First-principles data

* Cd1 I1 (P-3m1, trigonal): r2SCAN+D4 magnetic moment per atom 0.00 Bohr magnetons per atom
* Ac1 Ga1 Si1 (I4₁md, tetragonal): r²SCAN magnetic moment per atom 0.00 Bohr magnetons per atom
* chalcopyrite ZnSiP2 (I-42d): rev-vdW-DF2 magnetic moment per atom 0.00 Bohr magnetons per atom
* Co1 Ga5 Gd1 (P4/mmm, tetragonal): r²SCAN magnetic moment per atom 0.00 Bohr magnetons per atom
* Mg2HfNb6O11 (P-3m1): r²SCAN magnetic moment per atom 0.00 Bohr magnetons per atom
* Cs1 In1 Ni5 Se2 (P4/mmm, tetragonal): GGA-PBE magnetic moment per atom 0.00 Bohr magnetons per atom
* H6 Li2 Pd1 (Fm-3m, cubic): r²SCAN magnetic moment per atom 0.00 Bohr magnetons per atom
* Nd2 Ni1 Pd1 (Pnma, orthorhombic): r²SCAN (remark: 4f moments left out) magnetic moment per atom 0.00 Bohr magnetons per atom
* I-copper tungsten sulfide (I-42m, tetragonal): HSE06+D3 magnetic moment per atom 0.00 Bohr magnetons per atom
* NaAlF4 (Cmcm): r2SCAN+rVV10 magnetic moment per atom 0.00 Bohr magnetons per atom
* tantalum dioxide chloride (TaO₂Cl) (Cmcm, orthorhombic): r2SCAN+rVV10 magnetic moment per atom 0.00 Bohr magnetons per atom
* C1 Eu2 F2 N2 (P-3m1, trigonal): r²SCAN (remark: the magnetic order is undecided) magnetic moment per atom 2.00 Bohr magnetons per atom
* Ce1 Ni2 Si2 (I4/mmm, tetragonal): r²SCAN magnetic moment per atom 0.10 Bohr magnetons per atom
* Ag1 S2 Tm1 (I4₁md, tetragonal): r²SCAN (remark: 4f moments left out) magnetic moment per atom 0.00 Bohr magnetons per atom
* Heusler LiIrGa₂: GGA-PBE magnetic moment per atom 0.00 Bohr magnetons per atom
* K2PdH4 (I4/mmm): r2SCAN+rVV10 magnetic moment per atom 0.00 Bohr magnetons per atom
* Hf2 N2 Po1 (Immm, orthorhombic): r2SCAN+rVV10 magnetic moment per atom 0.00 Bohr magnetons per atom
* B2 Ba1 Hf1 O6 (R-3, rhombohedral): r2SCAN+rVV10 magnetic moment per atom 0.00 Bohr magnetons per atom
* Li3Ba4PdP2 (R3m): r²SCAN magnetic moment per atom 0.09 Bohr magnetons per atom
* B1 Mo1 S3 (P-3m1, trigonal): r2SCAN+rVV10 magnetic moment per atom 0.00 Bohr magnetons per atom
* CrB-type NbB (Cmcm): GGA-PBE magnetic moment per atom 0.00 Bohr magnetons per atom
* Ca1 H1 Pd1 (Cmcm, orthorhombic): r²SCAN magnetic moment per atom 0.00 Bohr magnetons per atom
* Pt3 Si1 Sm1 (P4mm, tetragonal): r²SCAN (remark: 4f moments left out) magnetic moment per atom 0.00 Bohr magnetons per atom
* Ba1 Ca3 Sb2 (P4/nmm, tetragonal): GGA-PBE magnetic moment per atom 0.00 Bohr magnetons per atom
* Os2 Pt1 Re2 (R-3m, rhombohedral): r²SCAN magnetic moment per atom 0.00 Bohr magnetons per atom
* Au2 Hf1 (I4/mmm, tetragonal): r²SCAN (remark: the magnetic order is undecided) magnetic moment per atom 0.06 Bohr magnetons per atom
* MgGa3 (Pm-3m): r²SCAN magnetic moment per atom 0.00 Bohr magnetons per atom
* Cd1 Cs2 Pt3 Tl4 (P6/mmm, hexagonal): r²SCAN magnetic moment per atom 0.00 Bohr magnetons per atom
* B2 Tc2 Th1 (Fddd, orthorhombic): r²SCAN (remark: the magnetic order is undecided) magnetic moment per atom 0.10 Bohr magnetons per atom
* Mo5 Sb2 Si1 (I4/mcm, tetragonal): r²SCAN magnetic moment per atom 0.00 Bohr magnetons per atom
* Al1 Cs4 Li1 O4 (I-4, tetragonal): GGA-PBE magnetic moment per atom 0.00 Bohr magnetons per atom
* Ba1 O5 Sr4 (C2/m, monoclinic): r²SCAN magnetic moment per atom 0.00 Bohr magnetons per atom